{"compound": "amorphous Si3N4 with 4.3 NH2 and 4.3 NH per nm²", "system": "bis(ethylcyclopentadienyl)ruthenium adsorbed on a full inhibitor layer of pinacolborane (bound by HBpin + H* → BC6H12O2* + H2; 1.7 per nm²), 1.16 nm² cell", "method": "transition-state theory on rev-vdW-DF2//r2SCAN+rVV10", "remark": "not checked against measurements; one patch of a glass that a learned potential made; the slab has a lower form; with estimated vibrations", "log10 of the rate constant of molecular desorption in s⁻¹ (150 °C)": 11.9}
{"compound": "amorphous SiO2 with 4.1 OH per nm²", "system": "(ethylcyclopentadienyl)(pyrrolyl)ruthenium adsorbed on a full inhibitor layer of (dimethylamino)trimethylsilane (bound by SiMe3(NMe2) + H* → SiC3H9* + C2H7N; 2.8 per nm²), 1.45 nm² cell, gas at 10 Pa", "method": "transition-state theory on r2SCAN+rVV10", "remark": "not checked against measurements; one patch of a glass that a learned potential made; the slab has a lower form; with estimated vibrations", "log10 of the equilibrium fractional coverage by the intact molecule, ignoring reactions (250 °C)": -8.9}
{"compound": "a-HfO2 with an OH site density of 6.7 sites/nm²", "system": "tetrakis(ethylmethylamido)hafnium adsorbed on a full inhibitor layer of ethanol (bound by EtOH + OH* → C2H5O* + H2O; 5.9 per nm²), cell footprint 1.19 nm²", "method": "transition-state theory on HSE06-D3(BJ)//r2SCAN+rVV10", "remark": "not checked against measurements; crowded by its periodic images; one patch of a glass that a learned potential made; with estimated vibrations", "Arrhenius activation energy of molecular desorption (250 °C) [eV]": 0.91, "log10 of the rate constant of molecular desorption in s⁻¹ (150 °C)": 9.6, "log10 of the rate constant of molecular desorption in s⁻¹ (250 °C)": 11.7, "log10 of the rate constant of molecular desorption in s⁻¹ (350 °C)": 13.1}
{"compound": "clean Ru(0001)", "system": "reaction Hf(MeCp)2Me2 → Hf(MeCp)Me2* + MeCp* (Hf(MeCp)2Me2 = dimethylbis(methylcyclopentadienyl)hafnium) at a full inhibitor layer of aniline (bound by aniline → C6H6N* + ½ H2; 1.9 per nm²), less one molecule per cell,, 1.57 nm² periodic slab, gas held at 10 Pa", "method": "transition-state theory on rev-vdW-DF2//r2SCAN+rVV10", "remark": "not checked against measurements; from a constrained structure, not a true saddle; other bonds change too; the product can fall back, so it assumes a further step that takes 1 s; with estimated vibrations", "log10 of the net rate per site in s⁻¹, ignoring competing reactions (150 °C)": 2.1, "log10 of the net rate per site in s⁻¹, ignoring competing reactions (250 °C)": 1.9, "log10 of the net rate per site in s⁻¹, ignoring competing reactions (350 °C)": 1.4}
{"compound": "Si(110), with one H on each top Si atom", "system": "reaction Si3H8 → SiH(SiH3)2* + H* (opening one of the surface's Si-Si bonds), 1.25 nm² cell, gas at 10 Pa", "method": "transition-state theory on optB88-vdW//r2SCAN+rVV10", "remark": "r2SCAN+rVV10 missed its lab check on sticking probabilities; the product can fall back, so it assumes a further step that takes 1 s; with estimated vibrations", "log10 of the net rate per site in s⁻¹, ignoring competing reactions (150 °C)": -24.8, "log10 of the net rate per site in s⁻¹, ignoring competing reactions (250 °C)": -20.2, "log10 of the net rate per site in s⁻¹, ignoring competing reactions (350 °C)": -18.3, "log10 of the net rate per site in s⁻¹, ignoring competing reactions (450 °C)": -17.6}
{"compound": "clean C54-TiSi2(001)", "system": "reaction [C2H3O2]* + Hf(NMe2)4 → NMe2* + [C2H3O2]Hf(NMe2)3* (Hf(NMe2)4 = tetrakis(dimethylamido)hafnium) at a full inhibitor layer of acetic acid (bound by AcOH → C2H3O2* + H*; 3.2 per nm²), 1.57 nm² periodic slab, gas held at 10 Pa", "method": "transition-state theory on r2SCAN+rVV10", "remark": "not checked against measurements; from a constrained structure, not a true saddle; the product can fall back, so it assumes a further step that takes 1 s; the slab has a lower form; with estimated vibrations", "log10 of the net rate per site in s⁻¹, ignoring competing reactions (150 °C)": -15.1, "log10 of the net rate per site in s⁻¹, ignoring competing reactions (250 °C)": -16.1, "log10 of the net rate per site in s⁻¹, ignoring competing reactions (350 °C)": -16.8}
{"compound": "clean Cu(111)", "system": "reaction RuO4 → RuO4* (between the inhibitors) at a full inhibitor layer of thiophene (bound by thiophene → C4H3S* + ½ H2; 4.7 per nm²), cell footprint 1.48 nm²", "method": "rev-vdW-DF2//r2SCAN+rVV10", "remark": "not checked against measurements; the inhibitors move aside, over an unknown barrier; the top may be a constrained point on the way into the layer", "transition-state energy (relative to the separated reactants) [eV]": -0.23}
{"compound": "ZnO(0001) (wurtzite, hydroxylated, bridging OH 5.6/nm²)", "system": "tricarbonyl(trimethylenemethane)ruthenium adsorbed on a full inhibitor layer of (dimethylamino)trimethylsilane (bound by SiMe3(NMe2) + H* → SiC3H9* + C2H7N; 2.8 per nm²), cell footprint 1.44 nm²", "method": "rev-vdW-DF2//r2SCAN+rVV10", "remark": "not checked against measurements; the polar slab has an unscreened field", "molecular adsorption energy (negative if bound) [eV]": -0.33}
{"compound": "clean W(110)", "system": "reaction Hf(NMe2)4 → C8H23HfN4* + H* (by C-H scission; Hf(NMe2)4 = tetrakis(dimethylamido)hafnium) at a full inhibitor layer of pinacolborane (bound by HBpin → BC6H12O2* + ½ H2; 2.7 per nm²), less one molecule per cell,, 1.48 nm² periodic slab, gas held at 10 Pa", "method": "transition-state theory on r2SCAN+rVV10", "remark": "not checked against measurements; with estimated vibrations", "Arrhenius activation energy of the reaction from the adsorbed state (250 °C) [eV]": 0.44, "log10 of the prefactor of the reaction from the adsorbed state in s⁻¹ (250 °C)": 8.5, "log10 of the rate constant of the reaction from the adsorbed state in s⁻¹ (250 °C)": 4.3, "log10 of the reaction probability per collision (250 °C)": -4.6}
{"compound": "clean (100) surface of TiN", "system": "tricarbonyl(trimethylenemethane)ruthenium adsorbed on a full inhibitor layer of diethyl sulfide (bound by Et2S → C2H5S* + C2H5*; 2.2 per nm²), less one molecule per cell,, 1.78 nm² periodic slab, gas held at 10 Pa", "method": "transition-state theory on rev-vdW-DF2//r2SCAN+rVV10", "remark": "not checked against measurements; with estimated vibrations", "log10 of the equilibrium fractional coverage by the intact molecule, ignoring reactions (250 °C)": -6.4}
{"compound": "0.50 ML O/Mo(110) in the (2×1) phase (3-fold hollow sites)", "system": "MoCl5 adsorbed, cell footprint 1.12 nm²", "method": "optB88-vdW//r2SCAN+rVV10", "remark": "not checked against measurements; includes a rearrangement of the surface; the adsorbed molecule has a nearly broken bond", "molecular adsorption energy (negative if bound) [eV]": -2.77}
{"compound": "(0001) face of 4H-SiC with a single hydrogen atom on every outermost silicon", "system": "reaction Ru(tmm)(CO)3 → Ru(tmm)(CO)2* + CO (Ru(tmm)(CO)3 = tricarbonyl(trimethylenemethane)ruthenium), cell footprint 0.98 nm²", "method": "ωB97M-V//r2SCAN+rVV10", "remark": "not checked against measurements; on the hexagonally stacked one of this polytype's two terraces", "reaction energy (from the separated reactants to the adsorbed products) [eV]": 0.65, "reaction energy (from the separated reactants to the separated products) [eV]": 0.81, "desorption energy of the gaseous product [eV]": 0.15}